HSE06 on r2SCAN geometries run on amorphous In-Ga-Zn-O (In:Ga:Zn = 1:3:2), In atom (bonded to 6 O; 2.82 Å from the defect) at an O vacancy holding two H (charge +2; as one H on metal and a hydroxyl; the missing O was bonded to 1 In, 1 Ga and 2 Zn; nearest metals Ga at 1.7 Å, Zn at 2.1 Å, Zn at 2.3 Å, In at 2.8 Å and Ga at 3.5 Å) (remark: such values missed their lab check, which had only other elements; a learned potential made the glass) finished: nuclear quadrupole interaction constant C_Q(¹¹⁵In) = 393 MHz